{"compound": "Ni3Cu3Sn2", "space_group": "Pm", "method": "WC", "remark": "doubtful: it includes the strain energy of another functional's geometry", "formation energy [eV/atom]": -0.1}